[DFT-LDA] MgZnO2 (P4/mmm), +1% uniaxial strain along [100]: lattice constant c = 4.175 Å, density = 5.442 g/cm³, mean distance to the nearest neighbour = 2.087 Å, shortest distance from Mg to its first shell of neighbours = 2.087 Å, longest distance from Mg to its first shell of neighbours = 2.109 Å, mean transverse strain = -0.254 %